DFT results

Calculations on Sr2CdGeN (P2_1/m, No. 11) with hybrid DFT (HSE06) yield a formation energy of -0.41 eV atom⁻¹.

Calculations on BaCdSb2 (P4/nmm, No. 129) with optB88-vdW yield a formation energy of -0.65 eV atom⁻¹.

Calculations on CuCrCl3Br (P1) with hybrid DFT (HSE06) (remark: not the ground state) yield a formation energy of -0.94 eV atom⁻¹.

Calculations on CdOsF6 (R-3) with DFT (r2SCAN) yield a formation energy of -2.04 eV atom⁻¹.

With DFT (LDA), we obtain for In6GaSb7 (R3, No. 146) a formation energy of -0.09 eV atom⁻¹.

Calculations on HgZn2Cd2STe4 (P1, No. 1) (P1 configuration, 56% heteroatomic pairs) with WC (remark: doubtful: it includes the strain energy of another functional's geometry) yield a formation energy of -0.33 eV atom⁻¹.

Calculations on Pt3S2Se2Te2 (P3m1, No. 156) with r2SCAN+D3(BJ) yield a formation energy of -0.41 eV atom⁻¹.

Calculations on YSiGe (P63/mmc) with AM05 (remark: doubtful: it includes the strain energy of another functional's geometry) yield a formation energy of -0.56 eV atom⁻¹.